Simulation summary

Crystal	Space group	Case	Theory	Remark	Result
Bi3S4	R-3m	Se on the S site (SeS) (3-fold site), substituted fraction x = 1/16	optB86b-vdW	-	density of states within about 0.4 eV of the Fermi level 0.333 states/eV per atom
Pd4Pt3Hf	C2/m	-	DFT (PBEsol)	doubtful: it relaxed to a cell whose proportions differ from the given one's by over 8%	density of states within about 0.4 eV of the Fermi level 0.848 states/eV per atom
rock-salt HfC	Fm-3m	Cr on the Hf site (CrHf), substituted fraction x = 1/16	HSEsol	-	density of states within about 0.4 eV of the Fermi level 0.137 states/eV per atom; spin polarisation near the Fermi level 22.85 %; largest spin moment on one atom 2.630 μB
Hf5ZrTi2N4	P1	-	BEEF-vdW	-	density of states within about 0.4 eV of the Fermi level 0.473 states/eV per atom